Computed values

[PET-OMat-S (machine-learned potential)] ScPt2Si [Cmcm], (010) surface, 4.9 Å film: surface formation energy = 1.6 J/m²
[r2SCAN+rVV10] BeGeN2(010) surface [Pna21, no. 33], 5.9 Å film: surface formation energy = 2.3 J/m²
[r2SCAN meta-GGA] Li2Ta3N5 [C2/m]: mean atomic volume = 10 Å³ per atom
[HSE06 hybrid DFT] Zr6Zn5In(001) surface [Immm, no. 71], 19.6 Å film: computed band gap = 0.0 eV
[DFT (PBEsol)] Ta2Si [I4/mcm], Mo substituting for Ta, 1 in 16: density of states within about 0.4 eV of the Fermi energy = 0.616 states/eV per atom
[r2SCAN+D3(BJ)-ATM+SOC] Nb2Si3C5 [P3m1], Sb substituting for Si (site 3 of 3), 8.33% Sb: density of states within about 0.4 eV of the Fermi energy = 0.323 states/eV per atom
[r2SCAN+SOC] VZn3Ga3 [R-3m, no. 166], Zn(V) (q = 0), 28-atom cell: density of states within about 0.4 eV of the Fermi energy = 0.290 states/eV per atom
[optB88-vdW] Rh5Pt7 [C2/m, no. 12], Pd(Pt) (next to 6 Pt and 6 Rh), 1 in 21 (remark: doubtful: it includes the strain energy of another functional's geometry): substitution energy = 0.1 eV
[DFT-LDA] V4AgGaC2 [P-6m2, no. 187], P(C), 1 in 8: density of states within about 0.4 eV of the Fermi energy = 0.667 states/eV per atom
[rMGGAC] L10 CoNi [P4/mmm], (110) surface, 6.9 Å film: computed band gap = 0.0 eV
[r2SCAN meta-GGA] YCuSi [P-6m2, no. 187], Cu(Y) (q = 0), 36-atom cell: mean outward NN displacement Δr around the defect = -0.042 Å, largest atomic shift in the host crystal = 0.100 Å
[PET-OMAD-S (machine-learned potential)] Y2PTe(11-20) surface [R-3m, no. 166], 4.1 Å film: surface formation energy = 1.1 J/m²
[r2SCAN meta-GGA] Sc3O(11-20) surface [P6322, no. 182], 5.6 Å film: surface formation energy = 1.5 J/m²
[HSE06 hybrid DFT] AgAl(100) surface [P4/mmm, no. 123], 12.8 Å film: work function = 4.1 eV
[PET-OMat-S (machine-learned potential)] Ti3Zn2Ga [C2/m, no. 12], Si(Ga), 1 in 6: substitution energy = -0.3 eV
[DFT (PBEsol)] V4Mo5(110) surface [I4/mmm, no. 139], 6.5 Å film: density of states within about 0.2 eV of the Fermi energy = 1.173 states/eV per atom
[r2SCAN meta-GGA] AgAl6 [I4/mmm, no. 139]: lattice parameter along the a axis = 2.860 Å, c = 27.56 Å
[PET-OMat-S (machine-learned potential)] HfZr3O8 [I-42m, no. 121], Nb(Zr) (site 2 of 2), 1 in 12: substitution energy = 2.8 eV
[HISS] W4Ag [I4/m, no. 87]: density of states within about 0.4 eV of the Fermi energy = 0.507 states/eV per atom
[r2SCAN meta-GGA] BaLaAu4 [I-4m2, no. 119]: mean atomic volume = 27 Å³ per atom
[r2SCAN meta-GGA] MnGaB [Cmmm, no. 65]: lattice parameter along the a axis = 2.813 Å, lattice constant b = 16.40 Å, c = 2.805 Å, ρ_calc = 6.953 g/cm³, mean nearest-neighbour (NN) spacing = 2.060 Å, min. internuclear distance = 1.720 Å
[DFT (PBEsol)] Cs2IrFCl5(100) surface [I4mm, no. 107], 3.6 Å film: surface formation energy = 0.1 J/m²
[r2SCAN meta-GGA] Hf2Zr4CoIn2 [Amm2, no. 38]: mean interatomic distance between hafnium and its 2 nearest neighbouring atoms = 3.015 Å
[HSE06 hybrid DFT] Hf2ZrTiN4(11-20) surface [R-3m, no. 166], 4.7 Å film: computed band gap = 0.0 eV